Computed values

TASK gives Zn on Al's site near the interface of amorphous Al2O3 on amorphous InGa3Zn2O8 (1.3 Å into the amorphous Al2O3 from interface 2, at a site bonded to 4 O) (remark: one site in one model; shallow levels aren't counted; a charge may be bound only by the small cell) a q(E$_F$ = E$_{VBM}$), a-InGa$_3$Zn$_2$O$_8$ of 0.00 e and a stable charge state at the CBM of amorphous InGa$_3$Zn$_2$O$_8$ of -1 e.